Ta3W2Mo3 (R-3m, no. 166), Nb dopant on a Ta site, substituted fraction x = 1/12; GGA-PBEsol; N(E) within ~0.4 eV of E_F 0.541 states/eV per atom
Ba5TaN4F2 (Amm2), neutral N interstitial, 36-atom cell; HSE; N(E) within ~0.4 eV of E_F 0.000 states/eV per atom
SrCu2O3 (Cmmm, no. 65), Lu dopant on a Sr site, substituted fraction x = 1/6; r²SCAN; N(E) within ~0.4 eV of E_F 0.312 states/eV per atom
MgTiAuAg (F-43m, no. 216), Li dopant on an Ag site, substituted fraction x = 1/8; r²SCAN; N(E) within ~0.4 eV of E_F 0.566 states/eV per atom
Hf3Zr3AlBi2 (P-62m, no. 189), neutral Zr-on-Bi antisite defect, supercell of 27 atoms; GGA-PBEsol; N(E) within ~0.4 eV of E_F 0.672 states/eV per atom
SrMg2Cu2Sn2 (R-3m, no. 166), Ag dopant on a Mg site, substituted fraction x = 1/8; GGA-PBEsol (remark: doubtful: this method may have relaxed the cell to another structure than the given one); N(E) within ~0.4 eV of E_F 0.264 states/eV per atom
CaY2Cu2Al7 (R-3m), Ga substituting for Al (6-fold site), 1 in 28; LDA; N(E) within ~0.4 eV of E_F 0.413 states/eV per atom
Ca2CuO3 (Immm, no. 71), Y dopant on a Ca site, x_Y = 25%; r2SCAN+SOC; N(E) within ~0.4 eV of E_F 0.231 states/eV per atom